First-principles data

| compound | system | method | remark | mean Cl-Si ICOHP (added Cl bonded to 1 Si) [eV] | mean Cl-Si bond order ICOBI (added Cl bonded to 1 Si) |
|---|---|---|---|---|---|
| initially bare 4H-SiC(11-20) slab + 1.9 Cl nm⁻² | 1.07 nm² cell | r2SCAN+rVV10 | from a provisional projection | -7.51 | 0.87 |